When Pb substituting for Sn (site 2 of 2) in Sn2GeSiO8 (Imm2) (1 in 8) is calculated with r2SCAN meta-GGA, the a-axis lattice constant is 6.430 Å, the unit cell dimension b is 6.487 Å, the length of lattice vector c is 6.003 Å, the average distance from the dopant site to its 6 nearest neighbors is 2.109 Å and the ΔV_atom/V_atom is 1.074 %.
We ran HSE06 hybrid DFT on BaO3 (Aea2, orthorhombic) and found that its a-axis lattice constant is 6.028 Å, its unit cell dimension b is 7.054 Å, its length of lattice vector c is 6.397 Å, its ρ_calc is 4.526 g/cm^3, its average nearest-neighbor distance is 1.739 Å and its separation of the closest pair of atoms is 1.425 Å.
When Nb substituting for Si in Zr2Si (I4/mcm) (1 in 8) is calculated with r2SCAN meta-GGA, the a-axis lattice constant is 6.627 Å, the length of lattice vector c is 5.390 Å, the average distance from the dopant site to its 10 nearest neighbors is 2.847 Å and the ΔV_atom/V_atom is 1.675 %.
We ran r2SCAN+rVV10 on Ni substituting for Sn in 2H-SnS2 (P-3m1) (1 in 9) and found that its a-axis lattice constant is 3.622 Å, its length of lattice vector c is 5.960 Å, its average distance from the dopant site to its 6 nearest neighbors is 2.325 Å and its ΔV_atom/V_atom is -2.171 %.
When a (110) film of HfZr2Ag (about 9 Å thick) is calculated with GGA-PBEsol, the a-axis lattice constant is 4.448 Å, the unit cell dimension b is 8.347 Å, the average nearest-neighbor distance is 2.939 Å and the thickness t measured between outermost atomic centres is 6.627 Å.
When PtSeTe (P21/m) is calculated with GGA-PBEsol, the a-axis lattice constant is 5.014 Å, the unit cell dimension b is 3.915 Å, the length of lattice vector c is 6.755 Å and the β (conventional cell) is 90.69 degrees.
We ran r2SCAN meta-GGA on the Cr_Ag defect in chalcopyrite silver gallium ditelluride (1/8 substitution) and found that its a-axis lattice constant is 6.359 Å, its length of lattice vector c is 12.13 Å, its average distance from the dopant site to its 4 nearest neighbors is 2.755 Å and its ΔV_atom/V_atom is 0.009 %.
When Lu substituting for Ac in AcZnPO (R-3m) (1 in 8) is calculated with r2SCAN meta-GGA, the a-axis lattice constant is 4.086 Å, the length of lattice vector c is 32.27 Å, the average distance from the dopant site to its 4 nearest neighbors is 2.202 Å and the ΔV_atom/V_atom is -2.364 %.